DFT results

IGZO (P2/m), oxygen–indium divacancy (VO–VIn), Ga and Zn ordered in rows, charge 0, spin 1/2, on the In site with 6 O at a mean 2.19 Å and the O site with 3 In and 1 Zn at a mean 2.12 Å, about Cs symmetry, nucleus: In with 6 O at 2.12 to 2.28 Å, 3.99 Å from the atom with the most spin, mean of 2 alike
functional: PBEsol on HSE06 geometries
remark: the isotropic part lacks core polarization
A_iso(¹¹⁵In): -13.1 MHz
¹¹⁵In dipolar hyperfine coupling T (A∥ = A_iso + 2T): 0.15 MHz

α-quartz silicon dioxide, vanadium substituting for Si, charge -1, spin 1, about C2 symmetry, nucleus: Si with 4 O at 1.61 to 1.62 Å, 4.39 Å from the atom with the most spin, mean of 2 alike
functional: HSE06
spin density integrated over the atom's Voronoi cell: 0.000 electrons